PET-OMat-S (machine-learned potential) predicts that SrZrTe3 in P63/mmc has a formation energy of -1.03 eV/atom.
PET-OMAD-S (machine-learned potential) predicts that TaNbC in P3m1, #156 has an elastic constant C44 of 67.51 GPa, a Poisson's ratio (Hill average) of 0.310, a longitudinal speed of sound in a polycrystal of 5.351 km/s, a transverse speed of sound in a polycrystal of 2.808 km/s and an elastic Debye temperature of 390.7 K.
PET-OMat-S (machine-learned potential) predicts that Pt$_{3}$NiAl$_{4}$ in R3, #146 (under uniaxial strain of +3% in the [11$\bar{2}$0] direction, other dimensions fixed) has an energy relative to the unstrained cell of 10.55 meV/atom and a uniaxial stress, positive in tension of 7.577 GPa.
PBEsol predicts that NaGe$_{2}$ in P$\bar{3}$m1, #164 has an elastic Debye temperature of 240.0 K.
rev-vdW-DF2 gives H$_{12}$CuSnN$_{2}$O$_{6}$ in P$\bar{1}$, #2 (+3% isotropic strain within the (100) plane) a net magnetic moment of 0.05 μB/atom.
PET-OMat-S (machine-learned potential) gives NaLi$_{2}$CuZrSe$_{4}$ in P$\bar{4}$2m, #111 (remark: without LO-TO splitting) a highest zone-center phonon frequency of 362 cm-1.
In the lab, In0.5Al0.5N (alloy, wurtzite, P63mc) shows an optical gap of 2.56 eV (film, sputtered on sapphire, degenerate n-type 10^20-10^21 cm-3, Burstein-Moss shifted). GW (G0W0@PBE) predicts that ordered In$_{0.5}$Al$_{0.5}$N in P3m1, #156 (6 GPa) has a theoretical smallest direct gap of 1.881 eV.
In the lab, MnNi3 (Pm-3m) shows a saturation moment per atom of 1.015 μB (ordered, annealed 3 weeks at 470 C, extrapolated to infinite field and 0 K, specific magnetization). PBE predicts that L12 MnNi$_{3}$ has a net magnetic moment of 1.19 μB/atom.